compound  functional  remark  activation barrier from the adsorbed reactant [eV]  energy of the transition state relative to the gas-phase reactant [eV]
cleavage of chlorine from surface-bound TiCl₄, with TiCl₃ and Cl both staying adsorbed, on Al₃Ti(110) terminated by aluminum  rev-vdW-DF2  this method missed its lab check  0.56  -1.78